First-principles data

Calculations on SiH2I2 adsorbed on Si-CH3-terminated a-SiO2 (4.1 Si-CH3 nm⁻²) (molecularly adsorbed at 0.69 per nm²) with r²SCAN+rVV10 (remark: one small patch, and a learned potential made the glass) yield a shortest nonbonded distance from adsorbate I to surface O of 3.53 Å, a largest change in I-Si bond length on adsorption of 0.013 Å and a largest change in Si-H bond length on adsorption of -0.001 Å.